{"compound": "TaSnSe₂", "space_group": "#194", "method": "rev-vdW-DF2", "remark": "without LO-TO splitting", "highest-frequency Γ mode without LO–TO splitting [1/cm]": 275}
{"compound": "C2H6Cl5TaTe", "space_group": "Cmc21", "system": "at 3 GPa", "method": "rVV10", "remark": "without LO-TO splitting", "highest-frequency Γ mode without LO–TO splitting [1/cm]": 3121}
{"compound": "TiSn2NbS8", "space_group": "P3m1", "method": "rVV10", "elastic stiffness c33 [GPa]": 41.15, "elastic stiffness c44 [GPa]": 10.34, "VRH Poisson's ratio": 0.253}
{"compound": "Cd₆Ni₂Pt", "space_group": "#164", "method": "MACE-MPA-0 (machine-learned potential)", "mean atomic volume [Å³/atom]": 18}
{"compound": "Co₅CuAl₄", "space_group": "#123", "method": "PET-OMat-S (machine-learned potential)", "bulk modulus B [GPa]": 174}
{"compound": "InRuNi₂C", "space_group": "#123", "method": "PBEsol", "ΔEf [eV atom⁻¹]": -0.1}
{"compound": "Pd₄Pt₄Si₃Ge", "space_group": "#107", "method": "HISS", "mean atomic volume [Å³/atom]": 15}
{"compound": "Ga₃As₂Sb", "space_group": "#157", "method": "r2SCAN", "mean atomic volume [Å³/atom]": 25}
{"compound": "BaSP₂O₈", "space_group": "#12", "method": "MS0", "remark": "doubtful", "me* [m_e]": 1.01}
{"compound": "NiCu₁₀Al₃", "space_group": "#156", "system": "at 16 GPa", "method": "WC", "remark": "doubtful", "DOS within ~0.4 eV of EF [states/eV per atom]": 0.384}
{"compound": "Ta₄ReTe₁₀", "space_group": "#8", "method": "r²SCAN+rVV10", "mass density [g/cc]": 9.018, "mean nearest-neighbour (NN) spacing [Å]": 2.752, "unit-cell edge length a [Å]": 20.24, "cell parameter along the b axis [Å]": 3.654, "c [Å]": 10.96, "angle β between the conventional lattice vectors a and c [deg]": 96.57}
{"compound": "C₁₀H₁₀I₂CdN₆O₂", "space_group": "#2", "method": "vdW-DF2", "harmonic mean of the directional hole effective masses [m_e]": 0.871}
{"compound": "MgLa₂SnO₆", "space_group": "#148", "method": "SG4", "mean atomic volume [Å³/atom]": 13}
{"compound": "Ru₂PO₅", "space_group": "#141", "system": "on the lattice of Fe2PO5", "method": "r2SCAN", "DOS within ~0.4 eV of EF [states/eV per atom]": 0.165}
{"compound": "Fe₂Co₃PtNi₂", "space_group": "#65", "method": "LDA", "VRH Poisson's ratio": 0.299, "polycrystalline longitudinal elastic wave velocity vl [km/s]": 5.987, "polycrystalline transverse sound velocity [km/s]": 3.207, "elastic Debye temperature θD [K]": 481.2}
{"compound": "YRu₂NiGa₄", "space_group": "#166", "system": "on the lattice of YCo2NiGa4", "method": "LDA", "DOS within ~0.2 eV of EF [states/eV per atom]": 0.478}
{"compound": "Ti₆ScInN₂", "space_group": "#123", "method": "PBEsol", "remark": "doubtful: the average over energy may be far from the value at the Fermi level itself, and can even change the other way", "DOS within ~0.2 eV of EF [states/eV per atom]": 0.916}
{"compound": "CsNa2AsSe4", "space_group": "I-42m", "method": "r2SCAN", "theoretical VBM–CBM gap [eV]": 1.6}
{"compound": "iron digermanide (FeGe₂)", "space_group": "#136", "method": "rSCAN", "mean atomic volume [Å³/atom]": 16}
{"compound": "NpAu2Ge2", "space_group": "I4/mmm", "method": "PBEsol", "remark": "not the ground state", "mean atomic volume [Å³/atom]": 19}
{"compound": "ordered TaW₄.₅Mo₀.₅", "space_group": "#164", "system": "+0.8% biaxial strain in the (11-20) plane", "method": "PBEsol", "mean atomic volume [Å³/atom]": 16}
{"compound": "Nb3CrAl2C2", "space_group": "P3m1", "method": "HSE06", "ΔEf [eV atom⁻¹]": -0.4}
{"compound": "Mg₃La₄Ge", "space_group": "#123", "system": "+1.5% biaxial strain in the (110) plane", "method": "HSE12s", "DOS within ~0.2 eV of EF [states/eV per atom]": 0.778}
{"compound": "Zr4Cu4Si3Ge", "space_group": "Pm", "method": "PET-OMat-S (machine-learned potential)", "bulk modulus B [GPa]": 141}